When TaWS4 (tantalum tungsten sulfide) in P-6m2 is calculated with LDA (remark: doubtful: it includes the strain energy of another functional's geometry), the formation energy from the elements is -1.12 eV per atom.
We ran LAK on Ta2MoCN2 in Amm2 (remark: doubtful: it includes the strain energy of another functional's geometry) and found that its formation energy from the elements is -0.83 eV per atom.
When a 2D form of InOCl is calculated with r2SCAN (remark: doubtful: it includes the strain energy of another functional's geometry), the formation energy from the elements is -1.65 eV per atom.
When SnGe (tin germanide) in F-43m is calculated with LDA (remark: doubtful: it includes the strain energy of another functional's geometry), the formation energy from the elements is 0.03 eV per atom.